Computed values

At the r2SCAN meta-GGA level, an oxygen–chlorine defect pair (O_Se–Cl_Se) in 2H-WSe2 (2H polytype, at the measured lattice, charge +1, C3v symmetry, local vibrational mode: the highest of 4) shows a ν_harm of 521 cm⁻¹, an ω_harm (¹⁶O→¹⁸O at defect O) of 494 cm⁻¹ and a ν̃_harm (³⁵Cl → ³⁷Cl at the defect's Cl) of 520 cm⁻¹.
At the r2SCAN meta-GGA level, a vacancy–nitrogen defect pair (V_In–N_O) in bixbyite In2O3 (charge 0, C1 symmetry, local vibrational mode: the 2nd highest of 2, in a phonon gap) (remark: its lab check passed, but had no case like this; may lie within the host's longitudinal optical band) shows a ν_harm of 268 cm⁻¹.
According to r²SCAN+rVV10, the band of the wag of CH2 bonded to C and Ru (the lower in wavenumber of 2 such; one mode per cell) at the reacting site after the step Ru(dmbd)(CO)3 → Ru(dmbd)(CO)2* + CO* (dmbd = 2,3-dimethylbutadiene) on bare Mo(110) (1.1 nm² cell) (remark: such values missed their lab check in r2SCAN+rVV10; the product may have lower forms) has a ν̃_harm of 890 cm⁻¹ and a harmonic frequency with H replaced by D of 693 cm⁻¹.
At the r²SCAN+rVV10 level, the band of the free O-H stretch of hydrogen-bonded OH2 bonded to Mg (one mode per cell) at the reacting site before the step Mg-O-H* + Hf(NMe2)4 → Mg-O-Hf(NMe2)3* + HNMe2 (earlier: MgCp2 binds at O-H and loses Cp as CpH, then H2O replaces the grafted group's Cp with OH, releasing CpH) on (101) surface of α-cristobalite SiO2 with 4.9 Q³ silanols/nm² (supercell cross-section 1.6 nm²) (remark: such values missed their lab check in r2SCAN+rVV10; other bonds also changed, which the equation doesn't show) shows a ν̃_harm of 3831 cm⁻¹ and a harmonic frequency with H replaced by D of 2791 cm⁻¹.
At the RPBE at r²SCAN's lattice level, a lithium–copper defect pair (Li_i–Cu_Zn) in ZnO (charge +1, C1 symmetry, local vibrational mode: the highest of 2, mainly a stretch of O-Li) (remark: its lab check passed, but had no case like this; may lie within the host's longitudinal optical band) shows a ν_harm of 597 cm⁻¹.
At the rev-vdW-DF2 level, the band of the bend of OH bonded to Ga and In (the 4th highest in wavenumber of 4 such; 2 modes per cell) at the reacting site after the step O-H* + WF6 → O-WF5* + HF on a-InGaZnO4 surface at a coverage of 6.9 OH/nm² (supercell cross-section 1.2 nm²) (remark: such values missed their lab check in r2SCAN+rVV10; one small patch, and a learned potential made the glass; the product may have lower forms) shows a harmonic vibrational frequency (intensity-weighted average) of 465 cm⁻¹.
According to GGA-PBEsol, the band of the antisymmetric Hf-O stretch of O bonded to three Hf and Si (one mode per cell) at the reacting site after the step O-H* + SiH3(NSi2H6) → O-SiH3* + disilazane on hydroxylated monoclinic HfO2(-111), with 2.3 terminal OH and 2.3 bridging OH per nm² (1.3 nm² cell) (remark: such values missed their lab check in r2SCAN+rVV10; the product may have lower forms; less sure, as it couples to atoms that were held) has a ν̃_harm of 475 cm⁻¹.
At the r²SCAN+rVV10 level, the band of the Si-H stretch of SiH bonded to three Ru (one mode per cell) at the reacting site before the step SiH3* → SiH2* + H* (earlier: SiH4 dissociates at its bond to H) on clean Ru(0001) (supercell cross-section 1.0 nm²) (remark: such values missed their lab check in r2SCAN+rVV10; other bonds also changed, which the equation doesn't show) shows a ν̃_harm of 2210 cm⁻¹, an anharmonic frequency (Morse estimate) of 2130 cm⁻¹ and a harmonic frequency with H replaced by D of 1591 cm⁻¹.